At the DFT-r2SCAN level, the 197Au Mössbauer resonance in Al3Au2Ba3 in Cmcm shows a quadrupole splitting ΔEQ of Au of 2.78 mm/s, a zz component of the Au electric-field-gradient tensor in its principal axis system of 25.0 ×10²¹ V/m² and a ηQ(Au) of 0.54.

According to DFT-r2SCAN, AgAsO3 in C2/m has a polaron mass for holes of 4.2 m_e.

At the r2SCAN+SOC level, BiInS2 in R-3m (remark: The undoped crystal's own electrons and holes change the coefficient by 10 μV/K or more up to 10²¹ per cm³ at 300 K, up to 10²¹ at 600 K and up to 10²¹ at 900 K, and the second set's often at heavier doping and lower temperature too. Those values, of which some even have their sign reversed, hang on the overlap, and on giving electrons and holes the same relaxation time. r2SCAN can close a real gap. HSE06 gives these bands no gap) shows an intrinsic thermopower at 300 K of -1 μV/K.

At the DFT-r2SCAN level, CdCu2S3SeSi in Cm shows a root-mean-square displacement of silicon atoms along a at 298 K of 0.085 Å, a b-axis RMS displacement of Si at 298 K of 0.086 Å, a root-mean-square displacement of silicon along the c axis at 298 K of 0.085 Å, a root-mean-square displacement of selenium atoms along a at 298 K of 0.093 Å, a b-axis RMS displacement of Se at 298 K of 0.101 Å and a root-mean-square displacement of selenium along the c axis at 298 K of 0.105 Å.